Calculated properties

With PBEsol ΔSCF on r²SCAN+rVV10 geometries, we obtain for a C atom (in C6H18N3Sn; bonded to 3 H and N; one of 6 alike) of the adsorbed product of the step N-H* + Sn(NMe2)4 → N-Sn(NMe2)3* + HNMe2 on β-Si₃N₄(0001) surface with 6.0 NH₂ and 6.0 NH groups per nm² (surface concentration Γ = 0.67 nm⁻²) (remark: its lab check passed, but had no case like this; the product may have lower forms) a core-level C 1s binding energy (from the vacuum level of the adsorbate-free surface, calibrated to one measured line) of 289.96 eV.
With r2SCAN, we obtain for a Ga atom (bonded to 5 O; 3.60 Å from the defect) at an O vacancy (charge 0; the missing O was bonded to 2 In, 1 Ga and 1 Zn; nearest metals In at 2.1 Å, Zn at 2.2 Å, In at 2.3 Å, Ga at 2.4 Å and Zn at 3.3 Å) in glassy InGaZnO₄ (remark: not checked against measurements; a learned potential made the glass; with the core hole its sign may differ) an initial-state Ga 1s binding-energy shift (relative to its element's mean in the defect-free film) of -0.33 eV and an initial-state Ga 1s binding-energy shift (relative to the same atom without the defect) of -0.01 eV.
Calculations on the gas-phase reaction CoCp(C4H6) → CoCp + butadiene (C4H6: butadiene) with a collision-limit estimate on ωB97M-V//PBE0-D3(BJ) (remark: not checked against measurements; unsure, as CCSD(T) disagrees) yield a log10 of an upper bound on the high-pressure rate constant in s⁻¹ (200 °C) of -3.8, a log10 of an upper bound on the high-pressure rate constant in s⁻¹ (300 °C) of 0.3 and a log10 of an upper bound on the high-pressure rate constant in s⁻¹ (400 °C) of 3.3.
With PBEsol on rescaled r²SCAN geometries, we obtain for a free-standing 1.73 nm diameter [111] nanowire of Ta (space group Im-3m) (37 atoms per repeat) (remark: functionals differ widely on its moments; its moments gain little, and may vanish with more k-points) a largest atomic magnetic moment of 0.00 μB.
Calculations on the coherent twin boundary on (111) in GaP (space group F-43m) (a rotation twin, under 2% tensile biaxial strain in the plane) with LDA on r²SCAN geometries yield a step in an electron's potential energy across the fault (going towards the cation face) of -0.004 eV.
Calculations on the aqueous oxidation of the Si-Sb bond of SiH2(OH)-SbH2 (a cluster model of antimony-doped silicon) by H2O2 (etchant conc. 1 M, 3 added explicit waters, alternate to the lowest path located, single-step oxidation mechanism) with ωB97M-V/C-PCM//B3LYP-D4 (remark: this method missed its lab check) yield a Gibbs energy barrier at 25 °C (largest rise from the reactants or any minimum reached first) of 103.0 kJ/mol.
Calculations on the reaction Si-CH3 + H2 → Si-H + CH4 of one molecule with one Si-CH3 bond in hydrogenated amorphous silicon carbide (SiC:H) with 42% H (modelled as Si40C44H60) (at one 1.88 Å bond picked for a low transition state and for a low product, with the attacked Si bonded to 2 C and 2 Si, and the leaving C to 3 H and 1 Si at angles of 108°, 109° and 114° to the bond, before the molecule comes) with r²SCAN+rVV10 (remark: the glass is a bond-switching model) yield a Bader charge of the attacked Si of 1.65 e and a Bader charge of the leaving C of -0.69 e.
With ωB97M-V//ωB97X-D3(BJ), we obtain for the gas-phase ion-pair formation e⁻ + Si(nBu)F3 → SiF3⁻ + nBu⁺ (rearranged) + e⁻ (remark: not checked against measurements) a thermochemical threshold energy at 0 K of 8.69 eV.
Calculations on the etch step (*Ge)SiF3 + F2(g) → *GeF + SiF4(g) (F2 breaking the last Si-Ge back bond; once the site has reacted with 2 F2; Ge in place of three of the site's Si neighbours) on Si(100)-(2×1) passivated with one F per dimer atom (two per dimer) (surface unit cell of 1.18 nm²) with RPBE//r²SCAN+rVV10 (remark: not checked against measurements) yield an adsorption energy before reaction (negative if bound) of 0.11 eV and a reaction energy (from the separated reactants to the separated products) of -7.04 eV.
With r²SCAN+rVV10//rev-vdW-DF2, we obtain for the CHC* + O* → C2* + OH* step on the (10-15) surface of Ru (remark: the same calculation in rev-vdW-DF2 missed its lab check; a lower path, on which other bonds change too, may exist) an activation barrier from the separately adsorbed reactants of 2.18 eV.
With transition-state theory on HSE06-D3(BJ)//r²SCAN+rVV10, we obtain for tetrakis(tert-butoxo)hafnium adsorbed on hydroxylated monoclinic ZrO2(-111), with 4.5 bridging OH per nm² (1.33 nm² cell) (remark: not checked against measurements; includes a rearrangement of the surface) a Arrhenius activation energy of molecular desorption (250 °C) of 2.79 eV, a log10 of the rate constant of molecular desorption in s⁻¹ (150 °C) of -8.7, a log10 of the rate constant of molecular desorption in s⁻¹ (250 °C) of -2.3, a log10 of the rate constant of molecular desorption in s⁻¹ (350 °C) of 2.0 and a log10 of the rate constant of molecular desorption in s⁻¹ (450 °C) of 5.1.
With r²SCAN-D4//ωB97X-D3(BJ), we obtain for gaseous RuCpCl (name: chloro(cyclopentadienyl)ruthenium) (remark: not checked against measurements; a ground state's spin is unsure) an adiabatic electron affinity of 0.81 eV and an anion vertical detachment energy of 0.93 eV.